Task: estimate the HSE06 ΔSCF on r²SCAN+rVV10 geometries result for a surface Ga atom (bonded to 4 O, and to N of the adsorbate; 1.7 Å below the adsorbate-free surface's top heavy atom) beside intact adsorbed ZrCp(NMe2)3 on pristine am-InGaZnO4 surface (coverage = 0.86/nm2) (remark: its lab check passed, but had no case like this; one small patch, and a learned potential made the glass; at best metastable, as a reacted form is lower).
Answer: core-level Ga 2p3/2 binding-energy shift (relative to the substrate's own line) -0.22 eV